When orthorhombic Pd-Au compound PdAu (Imm2) is calculated with SevenNet-l3i5 (machine-learned potential), the energy relative to the P4/nmm order is -32.78 meV/atom.
We ran PET-OMAD-S (machine-learned potential) on orthorhombic Nb$_{2}$CN (Imma) and found that its energy relative to the P4/nmm order is -7.436 meV/atom.
We ran GGA-PBE on Ag2IBr (Imm2) and found that its energy relative to the P4/nmm order is 0.103 meV/atom.
We ran GGA-PBE on tetragonal yttrium indium nitride YInN$_{2}$ (P4/mmm) and found that its energy relative to the P4/nmm order is 41.38 meV/atom.
When orthorhombic SnGeO$_{2}$ (Imma) is calculated with HSE (remark: doubtful: it includes the strain energy of another functional's geometry), the energy relative to the P4/nmm order is -10.43 meV/atom.
When tetragonal hafnium cobalt nickel silicide HfCoNiSi$_{2}$ (P4$_{2}$/mmc) is calculated with LDA (VWN) (remark: doubtful: it includes the strain energy of another functional's geometry), the energy relative to the P4/nmm order is 21.54 meV/atom.